Simulation summary

With r2SCAN meta-GGA, we obtain for the coincidence interface of Ir(111) with Ti(0001) (16:13 surface cells in registry, relative rotation 13.9°, titanium strained by 2.7% and 2.7%) (remark: this method missed its lab check; an idealized interface; the interface's composition is only metastable) a work of adhesion of the interface of 5.67 J m-2. With r2SCAN meta-GGA, we obtain for the coincidence interface of tetragonal WSi2(110) with Ti-terminated TiN(111) (near-coincidence 4:9 cell, rotated through 0.2°, TiN layer under 1.2% and 0.4% in-plane strain) (remark: this method missed its lab check; an idealized interface; its electronic or magnetic state is unsure) a work of adhesion of the interface of 4.49 J m-2. Calculations on the hcp Ru(0001) / 4 atomic planes of Mo2N (fcc metal with ordered N in half of its octahedral holes)(001) / hcp Ru(0001) junction (bottom layer first, near-coincidence cell with 17, 6 and 17 surface unit cells, strain no more than 2.3%, twist angles between neighbouring crystals' close-packed directions θ_1 = 4°, θ_2 = 4°) with r2SCAN meta-GGA (remark: this method missed its lab check; an idealized interface) yield an interface work of adhesion, Mo2N/top Ru of 3.49 J m-2. With RPBE, we obtain for the bcc W(110) / C54 TiSi2(001) junction (stacking order from bottom to top, 11:4 coincidence of surface cells, maximum strain 1.7%, 12° twist between close-packed rows of successive crystals, axes chosen so that a < b < c) (remark: the same calculation in r2SCAN missed its lab check; an idealized interface) an interfacial work of adhesion, TiSi2 overlayer on W of 3.73 J m-2.